compound; case; functional; remark; O-projected weight of the conduction-band edge [%]; exchange splitting of the conduction band minimum (minority minus majority spin) [eV]
O-doped AlP (F-43m, 6.25% of P sites substituted, 1.5×10²¹ cm⁻³); non-SOC calculation, ordered array of charge-neutral dopants, undoped r2SCAN cell parameters, dopant point group 3m; r2SCAN; not checked against measurements; 1.9; -0.154